Simulation summary

At the LDA level, GeBiSbSe₄ (#6) (remark: doubtful: it includes the strain energy of another functional's geometry) shows an E_mix (ref. GeBi₂Se₄ and GeSb₂Se₄, both R3m) of 0.697 meV per atom.